Computed values

At the r2SCAN+rVV10 level, initially bare Si(100), with buckled dimers (p(2×2)), after adsorbing 0.8 HBr per nm² (1.18 nm² cell) (remark: this method missed its lab check on level shifts) shows a shift of the vacuum level from the unmodified surface, relative to the potential deep in the slab of 0.06 eV.

At the r2SCAN+rVV10 level, a surface Ru atom (bonded to H and 9 Ru, and to C of the adsorbate; 1.2 Å below the adsorbate-free surface's top heavy atom) beside the adsorbed product of the step Ru(EtCp)2 → C14H17Ru* + H* (Ru(EtCp)2 dissociates at a C-H bond of an ethyl's CH3) on 0.25 ML O(hcp)/Ru(0001)-(2×2) (adsorption density 0.99 nm⁻²) (remark: the product may have lower forms) shows an internuclear distance of the ruthenium-hydrogen bond of 2.06 Å, a smallest bonded Ru–Ru distance of 2.59 Å, a max. Ru-Ru bond distance of 2.72 Å and a length of the Ru-C bond to the adsorbed species of 2.50 Å.

According to DFT (PBEsol), the band of the Si-O stretch of O bonded to Hf and Si (mixed with the antisymmetric Hf-O stretch of O bonded to Hf and Si; the 3rd highest in wavenumber of 3 such; one mode per cell) at the reacting site after the step O-H* + (O)2HfCl2* → (O)3HfCl* + HCl (earlier: HfCl4 binds at O-H and loses Cl as HCl, then the grafted group loses Cl as HCl to another O-H) on a-SiO₂ (4.1 OH/nm²) (1.5 nm² surface cell) (remark: not checked against measurements; one small patch, and a learned potential made the glass; the product may have lower forms; rough, from few k-points) has an infrared intensity per cell, sum of the two in-plane polarizations of 640 km/mol.

According to LAK + Boltzmann transport with a constant relaxation time, cubic Al₃Zr (after r2SCAN structural relaxation) (remark: the same calculation in r2SCAN missed its lab check on Hall coefficients for a constant mean free path) has a low-field ordinary Hall constant at 295 K (positive if hole-like) of -2.17 ×10⁻¹⁰ m³/C.